According to GGA-PBEsol, AlIn2ScN4 in P2/m has an E_form of -0.68 eV atom⁻¹.
At the r²SCAN level, VSe2 in Pbca (remark: without LO-TO splitting) shows a top zone-centre optical mode of 242 cm-1.
At the r²SCAN level, GaAlBP3 in Imm2 shows an atomic volume of 17.3 Å³/atom.
When Al4SrO7 (C2/c) is measured, the optical gap is 5.11 eV (powder, doped with 15% Dy3+, combustion synthesis, UV absorption). At the DD-r²SCANH level, Al4SrO7 in C2/c shows a computed band gap E_g of 7.75 eV.
According to HSE, BeBa3N2O in P4/mmm (remark: doubtful) has a hole effective mass m_h* harmonically averaged over directions of 0.858 m_e.
According to DFT-LDA, Tl2SeSO5 in P1 has a computed band gap E_g of 2.92 eV.
At the r²SCAN level, InPd2Pt in P4/mmm shows a D(E) averaged from about 0.2 eV below to about 0.2 eV above E_F of 0.732 states/eV per atom and a mean magnitude of the group velocity on the Fermi surface of 4.014 10⁵ m/s.
According to r²SCAN, RbAcSeTe in R3m has an effective mass of electrons of 0.54 m_e.
At the DFT-LDA level, BeNaAs in P-6m2 shows an effective mass of electrons of 0.37 m_e.
According to SCAN+rVV10, Li3SbS4 in P-43m (+1% biaxial strain in the (001) plane, other dimensions held) has a strain-induced change in total energy of 0.841 meV per atom and an avg. in-plane stress (+ = tension) of 0.845 GPa.
At the GGA-PBEsol level, Hf6MoWCo4 in I4/mmm shows an E_form of -0.24 eV atom⁻¹.
In experiments on Al0.25Ga0.75N (alloy, amorphous), the electron mobility is 63.1 cm²/(V s) (film, 4.6e+10 carriers per cm³, Hall mobility, undoped, pulsed laser deposited). At the PBEsol on HSE06 bands + SOC level, AlGa3N4 in P-43m (-0.8% uniaxial strain along [001]) shows an electron mobility averaged over all directions at room temperature of 1340 cm² V⁻¹ s⁻¹, an electron mobility along the stress direction at room temperature of 1340 cm² V⁻¹ s⁻¹ and a μ_n (⊥ stress, avg., 300 K) of 1340 cm² V⁻¹ s⁻¹.